First-principles data

Formula; System; Theory; Remark; Interatomic Hf-F distance in the activated complex (bond made by the reaction) [angstrom]; r(F-H) at the TS, bond broken [angstrom]; Lower limit of the imaginary vibrational frequency at the transition state [cm^-1]
a-HfO₂ with 6.7 F/nm²; etch step *HfF4 + HF(g) → *HfF4-F + H (on 1 O), where F is shared with Hf (HF splitting its H-F bond), Hf site with initial d(Hf–O) = 1.96, 2.03, 2.03 Å and d(Hf–F) = 2.16, 2.18, 2.25, 2.43 Å, 1.19 nm² supercell; r2SCAN+rVV10; "one patch of a glass that a learned potential made; one site of one small amorphous model; the saddle covers only a later part of the step; the surface is metastable, as it has a lower form"; 2.89; 1.51; 80